DFT results

Compound & Symmetry & Method & Net magnetic moment [μB/atom] \\
\hline
Tl2MnO3 & P21/m & r²SCAN+U & 0.00 \\